DFT results

α-quartz silicon(IV) oxide, point defect Re_Si, net spin 4 μB at charge -1 and 3 μB at charge -2, in a metastable form at charge -2; DD-r²SCAN (remark: the spin is unsure; one vibration describes it poorly; such values missed their lab check); Huang Rhys factor (charge -1, from the geometry of charge -2): 130; effective phonon energy (charge -1, along the -1/-2 configuration coordinate): 18 meV; Huang Rhys factor (charge -2, from the geometry of charge -1): 31; effective phonon energy (charge -2, along the -1/-2 configuration coordinate): 22 meV; emission width at 0 K (hole capture at charge -2): 0.59 eV